Compound & Case & Method & Remark & Shortest bond length O-Ti [Å] & Longest bond length O-Ti [Å] & Bond length O-Si (to the adsorbate) [Å] \\
\hline
pristine (101) facet of anatase TiO$_2$ & surface O atom (bonded to 2 Ti, and to Si of the adsorbate; 0.2 Å above the adsorbate-free surface's top heavy atom) beside the adsorbed product of the step SiMe3(NMe2) → SiMe3* + NMe2*, coverage 0.86 per nm² & r2SCAN+rVV10 & the product may have lower forms & 2.03 & 2.06 & 1.68 \\